clean (110) surface of tungsten, surface W atom (bonded to H and 10 W, and to Si of the adsorbate; 0.1 Å above the adsorbate-free surface's top heavy atom) beside reacted SiH(NMe2)3 (split into C6H18N3Si (on W) and H (on W)), adsorbed at an areal density of 0.88/nm²
functional: r2SCAN on r2SCAN+rVV10 geometries
remark: other products may be lower
Bader effective charge of tungsten in the ground state: 0.17 e
q_Bader(W) with the core hole (hole charge included): -0.47 e